Task: estimate the HSE06 band edges on the r2SCAN+rVV10 line-up result for a ferroelectric Pca2_1 ZrO$_2$(001) film sandwiched between Cr(110) electrodes under short-circuit conditions (monodomain film of 8 cation layers, body-centered cubic chromium strained to match it, abrupt interfaces, cubic fluorite as the nonpolar reference) (remark: this method missed its lab check).
Answer: electron barrier (interface that the polarization points away from) 1.77 eV, electron barrier (interface that the polarization points toward) 1.58 eV, hole barrier (interface that the polarization points away from) 3.80 eV and hole barrier (interface that the polarization points toward) 3.99 eV

Q: What does HSE06 band edges on the r2SCAN+rVV10 line-up give for a shorted capacitor of tetragonal (P42/nmc) Hf0.5Zr0.5O2 (100) between RuAl(110) electrodes (8 cation planes thick, ordered alloy, clamped to the polar phase's lattice, pseudocubic indices, fourfold axis in the plane along the polar phase's long axis, CsCl-type RuAl strained to fit the film, abrupt single-domain model) (remark: this method missed its lab check)?
A: The electron barrier (mean of both interfaces) is 1.74 eV and the hole barrier (mean of both interfaces) is 4.25 eV.